Compound & Space group & Case & Theory & Remark & E_form [eV] \\
\hline
GaAl2N2As & P1 & neutral Al vacancy (next to 1 N), 24-atom cell, from the pure elements & PET-OMat-S (machine-learned potential) & - & 1.57 \\
ordered In0.25Ga0.75N & P-4m2, #115 & Ga_{In}^{0}, 32-atom cell, from the pure elements & DFT-HSE06 & doubtful: it includes the strain energy of another functional's geometry & -1.32 \\
HfNbN2 (hafnium niobium nitride) & Pbcm, #57 & v_{Hf}^{0}, 32-atom cell, from the pure elements & DFT-PBEsol & - & 3.78 \\
HfMoN & P3m1 & neutral N vacancy, 27-atom cell, from the pure elements & SCAN+rVV10 & doubtful: it includes the strain energy of another functional's geometry & 3.05 \\
Hf2TiNi4Ge4 (hafnium titanium nickel germanide) & Immm, #71 & Ti_{Ni}^{0}, 33-atom cell, from the pure elements & SevenNet-l3i5 (machine-learned potential) & - & 0.69 \\
V2Ni13 & P-1 & neutral Ni vacancy (site 4 of 7), 30-atom cell, Ni-rich & vdW-DF2 & doubtful: it includes the strain energy of another functional's geometry & 0.37 \\
Sn3Ta2S2Se8 & P3m1, #156 & v_{Se}^{0} (site 6 of 8), 45-atom cell, from the pure elements & r2SCAN+D3(BJ) & - & 1.58 \\
Mo3W2S6Se4 & Cm, #8 & v_{Mo}^{0} (site 1 of 3), 30-atom cell, from the pure elements & rVV10 & - & 5.54 \\
SrBa2B2O6 & C2/m, #12 & Cu_{i}^{0}, 33-atom cell, from the pure elements & DFT-r2SCAN & - & 4.64 \\
Sb3Se2 & R-3m & neutral Sb interstitial, 35-atom cell, Sb-rich & PET-OMat-S (machine-learned potential) & doubtful: it includes the strain energy of another functional's geometry & 1.40 \\
Pd2F5 (palladium fluoride) & P-1, #2 & v_{F}^{0} (site 3 of 5), 28-atom cell, F-rich & DFT-PBEsol & - & 2.17 \\
InAl2P3 (indium aluminum phosphide) & P3m1, #156 & v_{P}^{0} (site 4 of 6), 48-atom cell, from the pure elements & AM05 & doubtful: it includes the strain energy of another functional's geometry & 2.34 \\
Ir-Co-Ni-Al compound IrCoNi2Al4 & I4mm, #107 & v_{Ni}^{0} (14-fold site), 32-atom cell, from the pure elements & DFT-r2SCAN & - & 0.56 \\
Ta2MoSi2C5 & P3m1 & neutral Si vacancy (site 2 of 2), 40-atom cell, from the pure elements & r2SCAN+SOC & doubtful: it includes the strain energy of another functional's geometry & 4.35 \\
PbScIO6 & P312, #149 & I_{i}^{0}, 27-atom cell, from the pure elements & WC & doubtful: it includes the strain energy of another functional's geometry & 2.11 \\
La-Pt-Au-Sn compound La2Pt4AuSn3 & P-4m2, #115 & v_{Sn}^{0} (5-fold site), 30-atom cell, from the pure elements & DFT-HSE06 & doubtful: it includes the strain energy of another functional's geometry & 2.25 \\
Sr2Au2Al & C2/m & neutral Sr vacancy (8-fold site), 30-atom cell, from the pure elements & vdW-DF-cx & doubtful: it includes the strain energy of another functional's geometry & 2.70 \\
Pt-Zn-Sn compound Pt9ZnSn2 & P4/mmm, #123 & v_{Pt}^{0} (site 3 of 4), 24-atom cell, from the pure elements & DFT-PBEsol & - & 1.14 \\
Ti5Ni5Ge6 (titanium nickel germanide) & Pm, #6 & Ti_{Ni}^{0} (site 4 of 4), 32-atom cell, from the pure elements & r2SCAN+rVV10 & doubtful: it includes the strain energy of another functional's geometry & -0.72 \\
Zr-Cu-Ga compound Zr2Cu2Ga3 & P21/m, #11 & v_{Ga}^{0} (3-fold site), 28-atom cell, from the pure elements & DFT-r2SCAN & - & 2.33 \\
V-Rh-Cu compound V6RhCu & Pm-3, #200 & neutral vanadium-on-Cu antisite defect, 32-atom cell, from the pure elements & DFT-r2SCAN & - & -0.51 \\
InGa5Al2N8 & P-42m & neutral Al interstitial, 32-atom cell, from the pure elements & r2SCAN+rVV10 & - & 6.35 \\
AuNi5Se8 (gold nickel selenide) & F-43m, #216 & v_{Ni}^{0} (4-fold site), 28-atom cell, from the pure elements & DFT-HSE06 & doubtful: it includes the strain energy of another functional's geometry & 0.25 \\
Pt-Pd-Zn compound PtPd9Zn2 & P4/mmm, #123 & v_{Pd}^{0} (site 3 of 4), 48-atom cell, from the pure elements & DFT-HSE06 & doubtful: it includes the strain energy of another functional's geometry & 1.13 \\